r2SCAN with HSE06's shift gives a-Y₀.₇₁Hf₀.₂₉O₀.₇₈₉N₀.₅₇₁ (remark: a learned potential made the glass) a calculated Tauc optical gap of 3.38 eV and a n at 633 nm of 2.310.

r2SCAN with HSE06's shift predicts that a-(Al₂O₃)₀.₃₅₁(HfO₂)₀.₆₄₉ (remark: a learned potential made the glass) has a calculated Tauc optical gap of 5.75 eV and a n at 633 nm of 1.904.